Computed values

WSnS2Te2 (Imm2) / PET-MAD-S 1.6 (machine-learned potential) / bulk modulus: 30 GPa